First-principles data

## CsCu$_2$Br$_3$ in Cmcm, #63, (010)-oriented surface, top layer a half-occupied layer of Cu, then 2 Br
r2SCAN+rVV10 results
direction-averaged surface stress (tensile positive): 0.0 N/m

## Zr$_5$GaSn$_3$ in P6$_3$/mcm, #193, (0001)-oriented surface, top layer Zr (out of Zr$_2$Ga), then Zr$_3$Sn$_3$ and, on the other side, top layer ZrGa (out of Zr$_2$Ga), then Zr$_3$Sn$_3$
DFT (r2SCAN) results
averaged surface energy E$_{surf}$: 1.70 J m-2
tensile surface stress averaged over both faces and all in-plane directions: 1.4 N/m

## SrScSi4N7 in P63mc, (10-10) surface, ending in N over SrSi (out of SrScSi), 2 N, Sc (out of SrScSi), 2 Si, 2 N and Si2N3
DFT (r2SCAN) results
Δz of surface N (positive away from the slab center): -0.05 Å

## Bi$_4$Nb$_2$O$_{11}$ in P$\bar{1}$, #2, (101)-oriented surface, top layer 2 O (out of BiO$_2$), then Bi (out of BiO$_2$) and Bi
DFT (r2SCAN) results
surface energy σ: 0.49 J m-2

## SiS (silicon monosulfide) in Cmc2$_1$, #36, point defect V$_{Si}^{0}$, silicon-rich environment
r2SCAN+rVV10 results
net moment change: 0.0 μB

## VRhAs in Pnma, #62, (001)-oriented surface, top layer V, then As
DFT (r2SCAN) results
surface energy σ: 1.80 J m-2

## CaPS$_4$ in P$\bar{1}$, #2
r2SCAN+rVV10 results
computed E$_g$ (1L): 2.73 eV
computed monolayer direct band gap: 2.77 eV

## CaPtSi in P2$_1$3, #198, (100)-oriented surface, top layer Si, then Ca
DFT (r2SCAN) results
direction-averaged surface stress (tensile positive): 0.7 N/m

## PtS$_2$ (platinum(IV) sulfide) in R$\bar{3}$m, #166, point defect As$_{S}$
r2SCAN+rVV10 with HSE06 band edges results
(0/-1) acceptor level above the valence band: 0.86 eV
(0/-1) acceptor level below the conduction band: 0.90 eV

## W3Te2Se4 in P-6m2, W vacancy, site 1a at 0 0 0, in the growth that favours it most
r2SCAN+rVV10 with HSE06 band edges results
midgap formation energy: 2.05 eV

## Cd2BeO3 in Cmc21, interstitial Cd
hybrid DFT (HSE06) results
remark: further charges may be stable
(+2/+1) double donor level above the valence band: 2.03 eV
(+2/+1) double donor level below the conduction band: 0.12 eV
(+1/0) donor level above the valence band: 2.12 eV
(+1/0) donor level below the conduction band: 0.03 eV

## Sc$_3$RhC$_4$ in Immm, #71, (100)-oriented surface, top layer Sc$_3$RhC$_4$, then Sc$_3$RhC$_4$
DFT (r2SCAN) results
direction-averaged surface stress (tensile positive): 0.5 N/m

## KTb$_2$CuS$_4$ in Cmcm, #63, (100)-oriented surface, top layer KTb$_2$CuS$_4$, then KTb$_2$CuS$_4$, from the bulk band edges
DFT (r2SCAN) results
remark: 4f levels left out
IP: 4.48 eV

## Pd$_{0.746}$Cu$_{0.254}$ in Fm$\bar{3}$m, #225, randomly substituted solid solution
DFT (r2SCAN) results
mixing energy: -46.3 meV per atom
symmetric Margules parameter W: -0.244 eV per shared site
net spin magnetic moment per atom: 0.00 μB/atom
crystal density: 11.22 g cm⁻³
volume in excess of the Vegard's law prediction: 0.9 %

## Ba$_3$ZrSn$_2$O$_9$ in P$\bar{3}$m1, #164, (01$\bar{1}$2)-oriented surface, top layer a half-occupied layer of O, then BaSnO, 2 O and BaZrO, from the bulk band edges
DFT (r2SCAN) results
IP: 5.97 eV

## ordered Cd$_{0.25}$Zn$_{0.75}$Se in Amm2, #38, point defect Se$_{i}$, in the growth environment that most promotes this defect
r2SCAN+rVV10 with HSE06 band edges results
formation energy at the VBM for charge state +2: 1.97 eV
formation energy at the VBM for charge state +1: 1.49 eV
formation energy at the VBM for charge state 0: 1.68 eV
formation energy at the VBM for charge state -1: 4.27 eV
formation energy at the VBM for charge state -2: 6.58 eV

## Si (silicon), P$_{Si}$–Ga$_{Si}$ complex
hybrid DFT (HSE06) results
binding energy (isolated defects minus complex) for Ga$_{Si}^{-1}$ + P$_{Si}^{+1}$ → (Ga$_{Si}$–P$_{Si}$)$^{0}$: 0.76 eV

## hexagonal lanthanum(III) oxide in P$\bar{3}$m1, #164, Ge$_{La}$–F$_{O}$ complex
DFT (r2SCAN) results
binding energy (isolated defects minus complex) for F$_{O}^{+1}$ + Ge$_{La}^{+1}$ → (F$_{O}$–Ge$_{La}$)$^{+2}$: 0.28 eV
binding energy (isolated defects minus complex) for F$_{O}^{+1}$ + Ge$_{La}^{-1}$ → (F$_{O}$–Ge$_{La}$)$^{0}$: 0.36 eV

## Ca$_2$PdPtSn$_4$ in Amm2, #38, (100)-oriented surface, top layer a half-occupied layer of CaPd, then Sn
DFT (r2SCAN) results
direction-averaged surface stress (tensile positive): 0.8 N/m

## beta-Ga2O3 in C2/m, N on O's site next to a vacancy of O
PBE0 results
(+3/+2) triple donor level above the valence band: 1.41 eV
(+2/+1) double donor level above the valence band: 1.82 eV
(+1/-1) transition level above the valence band: 3.58 eV

## CuCdAlTe$_3$ in Cm, #8, point defect N$_{Te}$, crystallographic site 2a located at 0.15, 0, 0.88
DD-RSH-CAM results
(0/-1) acceptor level above the valence band: 0.04 eV
(0/-1) acceptor level below the conduction band: 1.84 eV

## ordered Ga$_{0.5}$Al$_{0.5}$N in I$\bar{4}$2d, #122, point defect V$_{Al}$, in the growth environment that most promotes this defect
r2SCAN with HSE06 band edges results
formation energy at the VBM for charge state +3: 4.55 eV
formation energy at the VBM for charge state +2: 5.68 eV
formation energy at the VBM for charge state -2: 11.80 eV
formation energy at the VBM for charge state -3: 15.02 eV

## BaRh$_2$(P$_2$O$_7$)$_2$ in P$\bar{1}$, #2, (010)-oriented surface, top layer a half-occupied layer of Ba, then O, from the bulk band edges
DFT (r2SCAN) results
EA: 3.18 eV

## ZnSnP14 in Pnma
DFT (r2SCAN) results
NN P–P separation: 2.19 Å
nearest-neighbour Zn–P distance: 2.42 Å
nearest-neighbour Sn–P distance: 2.68 Å

## TbErAg$_2$Se$_4$ in Cmm2, #35, point defect Zr$_{Er}$, in the growth environment that most promotes this defect
r2SCAN with HSE06 band edges results
remark: further charges may be stable
formation energy at the VBM for charge state +1: 0.01 eV
formation energy at the VBM for charge state 0: 1.22 eV
formation energy at the VBM for charge state -1: 3.11 eV

## LaIrO$_3$ in Pnma, #62, (100)-oriented surface, top layer 2 O, then La, from the bulk band edges
DFT (r2SCAN) results
EA: 2.76 eV

## La$_2$Ni$_2$Al in C2/c, #15, (001)-oriented surface, top layer a half-occupied layer of Ni, then La
DFT (r2SCAN) results
work function φ: 3.20 eV

## ZnAlGaO$_4$ in Fd$\bar{3}$m, #227, randomly substituted solid solution
DFT (r2SCAN) results
⟨d$_{NN}$(Al–O)⟩: 1.92 Å
⟨d$_{NN}$(Ga–O)⟩: 1.98 Å

## NbGa$_2$Al in I$\bar{4}$m2, #119, (112)-oriented surface, top layer NbGa$_2$Al, then NbGa$_2$Al
DFT (r2SCAN) results
work function φ: 4.27 eV

## TiSi$_2$O$_6$ in C2/c, #15, point defect O$_{i}$, in the growth environment that most promotes this defect
r2SCAN with HSE06 band edges results
remark: further charges may be stable
midgap formation energy: 3.15 eV

## Ca$_2$CoSbO$_6$ in P2$_1$/c, #14, (10$\bar{1}$)-oriented surface, top layer 2 O, then O, from the bulk band edges
r2SCAN+U results
EA: 4.63 eV

## β-C2S in P2$_1$/c, #14, point defect P$_{Si}$, in the growth environment that most promotes this defect
r2SCAN with HSE06 band edges results
remark: further charges may be stable
formation energy at the VBM for charge state +1: -3.56 eV
formation energy at the VBM for charge state -1: 6.43 eV